First-principles data

The initial uptake of tricarbonyl(trimethylenemethane)ruthenium after the inhibitor 1,2,4-triazole (100 Pa; a full layer wherever it stays) on bare Ru(0001) versus methylated amorphous SiO2 (a model of SiOCH), with 2.8 Si-CH3 and 1.4 OH per nm² (precursor at 10 Pa) was studied in transition-state theory on r2SCAN+rVV10 (no better than guessing on published processes) (remark: this method missed its lab check on sticking probabilities; first steps on ideal surfaces, not a film's selectivity; one patch of a glass that a learned potential made; the limits are for a further step that takes 1 s or no time; the slab may have a lower form; this approach missed its lab check on selectivity; uptake on Ru(0001) may be too high; uptake on SiOCH may be too low), where its lower limit of log10 of the uptake rate on Ru(0001) over that on SiOCH (250 °C) equals 3.1, its lower limit of log10 of the uptake rate on Ru(0001) over that on SiOCH (350 °C) equals 0.5, its upper limit of log10 of the uptake rate on Ru(0001) over that on SiOCH (250 °C) equals 4.5 and its upper limit of log10 of the uptake rate on Ru(0001) over that on SiOCH (350 °C) equals 6.3.